{"formula": "PdTi2Se6", "sg": "C2/m", "xc": "r2SCAN+rVV10", "absorption of a small sphere in water (400 to 700 nm) [μm²/μm³]": 12, "absorption of a small sphere in water (700 to 1350 nm) [μm²/μm³]": 5.5}
{"formula": "Ir3Ti4W", "sg": "P4/mmm, #123", "xc": "r²SCAN", "absorption of a small sphere in water (400 to 700 nm) [μm²/μm³]": 11, "absorption of a small sphere in water (700 to 1350 nm) [μm²/μm³]": 4.0}
{"formula": "BRh3Sn", "sg": "P4/mbm, #127", "xc": "r²SCAN", "absorption of a small sphere in water (400 to 700 nm) [μm²/μm³]": 15, "absorption of a small sphere in water (700 to 1350 nm) [μm²/μm³]": 3.1}
{"formula": "La2ZnGa", "sg": "P4/mmm", "xc": "r²SCAN", "absorption of a small sphere in water (400 to 700 nm) [μm²/μm³]": 17, "absorption of a small sphere in water (700 to 1350 nm) [μm²/μm³]": 3.8}
{"formula": "GeNRu2Sr", "sg": "Cmcm, #63", "xc": "r²SCAN", "absorption of a small sphere in water (400 to 700 nm) [μm²/μm³]": 14, "absorption of a small sphere in water (700 to 1350 nm) [μm²/μm³]": 6.1}
{"formula": "Ca2Co12P7", "sg": "P-6, #174", "xc": "r²SCAN", "absorption of a small sphere in water (400 to 700 nm) [μm²/μm³]": 15, "absorption of a small sphere in water (700 to 1350 nm) [μm²/μm³]": 4.3}
{"formula": "Zr6CuAl", "sg": "I4/mmm", "xc": "r²SCAN", "absorption of a small sphere in water (400 to 700 nm) [μm²/μm³]": 16, "absorption of a small sphere in water (700 to 1350 nm) [μm²/μm³]": 4.4}
{"formula": "AgBaMg3", "sg": "P2_1/m, #11", "xc": "r²SCAN", "absorption of a small sphere in water (400 to 700 nm) [μm²/μm³]": 21, "absorption of a small sphere in water (700 to 1350 nm) [μm²/μm³]": 4.2}
{"formula": "NiZn2In", "sg": "Cmcm", "xc": "r²SCAN", "absorption of a small sphere in water (400 to 700 nm) [μm²/μm³]": 11, "absorption of a small sphere in water (700 to 1350 nm) [μm²/μm³]": 3.8}
{"formula": "Mg5IrAg", "sg": "P4/mmm", "xc": "r²SCAN", "absorption of a small sphere in water (400 to 700 nm) [μm²/μm³]": 20, "absorption of a small sphere in water (700 to 1350 nm) [μm²/μm³]": 3.9}
{"formula": "Al3Ge2IrLa3", "sg": "P-62m, #189", "xc": "r²SCAN", "absorption of a small sphere in water (400 to 700 nm) [μm²/μm³]": 10, "absorption of a small sphere in water (700 to 1350 nm) [μm²/μm³]": 3.0}
{"formula": "Sc4PtAg3", "sg": "P4/mmm", "xc": "r²SCAN", "absorption of a small sphere in water (400 to 700 nm) [μm²/μm³]": 29, "absorption of a small sphere in water (700 to 1350 nm) [μm²/μm³]": 9.1}
{"formula": "Y3Al4", "sg": "Immm", "xc": "r²SCAN", "absorption of a small sphere in water (400 to 700 nm) [μm²/μm³]": 17, "absorption of a small sphere in water (700 to 1350 nm) [μm²/μm³]": 6.0}
{"formula": "GaRuV2", "sg": "Immm, #71", "xc": "r²SCAN", "absorption of a small sphere in water (400 to 700 nm) [μm²/μm³]": 9.9, "absorption of a small sphere in water (700 to 1350 nm) [μm²/μm³]": 3.9}
{"formula": "Zr2ZnGa3", "sg": "R-3m", "xc": "r²SCAN", "absorption of a small sphere in water (400 to 700 nm) [μm²/μm³]": 9.9, "absorption of a small sphere in water (700 to 1350 nm) [μm²/μm³]": 4.1}
{"formula": "Au6Zn12Ga", "sg": "R-3", "xc": "r²SCAN", "absorption of a small sphere in water (400 to 700 nm) [μm²/μm³]": 9.0, "absorption of a small sphere in water (700 to 1350 nm) [μm²/μm³]": 2.9}
{"formula": "BNiRh", "sg": "Fdd2, #43", "xc": "r²SCAN", "absorption of a small sphere in water (400 to 700 nm) [μm²/μm³]": 16, "absorption of a small sphere in water (700 to 1350 nm) [μm²/μm³]": 5.5}
{"formula": "Au2In3Sn", "sg": "R3m, #160", "xc": "r²SCAN", "absorption of a small sphere in water (400 to 700 nm) [μm²/μm³]": 8.6, "absorption of a small sphere in water (700 to 1350 nm) [μm²/μm³]": 4.2}
{"formula": "Ni2P2Zr", "sg": "I4/mmm, #139", "xc": "r²SCAN", "absorption of a small sphere in water (400 to 700 nm) [μm²/μm³]": 15, "absorption of a small sphere in water (700 to 1350 nm) [μm²/μm³]": 5.4}
{"formula": "LaCuAu4In2", "sg": "R-3m", "xc": "r²SCAN", "absorption of a small sphere in water (400 to 700 nm) [μm²/μm³]": 20, "absorption of a small sphere in water (700 to 1350 nm) [μm²/μm³]": 3.5}
{"formula": "As4Ru6Y", "sg": "P-6m2, #187", "xc": "r²SCAN", "absorption of a small sphere in water (400 to 700 nm) [μm²/μm³]": 11, "absorption of a small sphere in water (700 to 1350 nm) [μm²/μm³]": 4.4}
{"formula": "BiF2Sr2", "sg": "I4/mmm, #139", "xc": "r²SCAN", "absorption of a small sphere in water (400 to 700 nm) [μm²/μm³]": 37, "absorption of a small sphere in water (700 to 1350 nm) [μm²/μm³]": 3.3}
{"formula": "P2Sr", "sg": "P2_1/m, #11", "xc": "r²SCAN", "absorption of a small sphere in water (400 to 700 nm) [μm²/μm³]": 10, "absorption of a small sphere in water (700 to 1350 nm) [μm²/μm³]": 7.6}
{"formula": "Al2LaPdZn", "sg": "Imm2, #44", "xc": "r²SCAN", "absorption of a small sphere in water (400 to 700 nm) [μm²/μm³]": 22, "absorption of a small sphere in water (700 to 1350 nm) [μm²/μm³]": 5.0}